Computed values

crystal & symmetry & system & method & remark & result \\
\hline
the Σ83 (992)[1-10] symmetric tilt grain boundary in bcc Ta & - & - & r2SCAN + Landauer transport & this method missed its lab check; may depend on the cell's size & area-normalized resistance 0.627 fΩ m²; mean electron reflectance 51.7 %; areal Landauer conductance 0.8257 ×10¹⁵ S/m² \\
alpha-quartz SiO2 & P3221 & interstitial Ir, in its lowest form at each charge & HSE06 & the supercell may bias an open shell's anisotropy; not checked against measurements & dΔE_f/dε for (001) in-plane biaxial strain (positive in tension), q = +1, εF = 0 at the VBM -83 meV/%; strain sensitivity of the defect formation energy under [100] uniaxial tensile stress, signed minimum over orientations (q = +1, Fermi level at VBM) -48 meV/%; upper limit over orientations of the formation energy vs. tensile strain slope, uniaxial stress along [100], charge +1, Fermi energy at the valence band edge -24 meV/% \\
Chevrel LiMo6S8 & - & r2SCAN structure & HSE06 & - & ballistic conductance per unit area across the (0001) plane 0.226 ×10¹⁵ S/m²; ballistic conductance per unit area across the (10-10) plane 0.209 ×10¹⁵ S/m²; ballistic conductance per unit area across the (11-20) plane 0.212 ×10¹⁵ S/m²; ballistic conductance per unit area across the (10-11) plane 0.208 ×10¹⁵ S/m² \\
perovskite SrTiO3 with 1 Sr replaced by Ca in a supercell of 8 formula units & - & stress-free, space group P1, pseudocubic axes a ≤ b ≤ c & PBEsol & not checked against measurements & a-axis length 3.877 Å; b-axis length 3.878 Å; cell length c 3.893 Å; volume per f.u. 58.53 Å3; average bond angle at the anions bridging octahedra 167.9 ° \\
4H-SiC & P63mc, no. 186 & v_C, 4H polytype, charge +1, spin 1/2, on the quasi-cubic site of C, about Cs symmetry, nucleus: Si with 4 C at 1.88 to 1.90 Å, 3.03 Å from the atom with the most spin, mean of 2 alike & DD-PBE0 on HSE06 geometries & - & Voronoi spin population of the atom 0.011 electrons \\
TiAlN2 & I41/amd, no. 141 & neutral v_N, removed N referred to the pure element & r2SCAN+rVV10 on rescaled r2SCAN geometries & not checked against measurements & energy of formation 4.33 eV \\
amorphous In-Ga-Zn oxide (In:Ga:Zn = 4:2:3) & - & O atom (bonded to 3 In at 2.08 to 2.09 Å), defect-free, quenched sample 3 & HSE06 on r2SCAN geometries & such values missed their lab check; a learned potential made the glass & NQCC C_Q for ¹⁷O 4.57 MHz \\
gas-phase ion-pair formation e⁻ + Me2CO → CH3CO⁺ + CH3⁻ + e⁻ & - & parent molecule: acetone & B2GP-PLYP-D3(BJ)//ωB97X-D3(BJ) & not checked against measurements & 0 K thermochemical threshold energy 10.44 eV \\